First-principles data

Q: What does DFT (r2SCAN) give for the MnP-type NiSi(010) / C11b WSi2(110) junction (layers listed bottom to top, 5:8 commensurate supercell, up to 2.2% strain, close-packed directions misaligned by 2° between successive crystals) (remark: an idealized interface)?
A: The net Bader charge per area of the lower NiSi is -1.3 e/nm² and the net Bader charge per area of the upper WSi2 is 1.3 e/nm².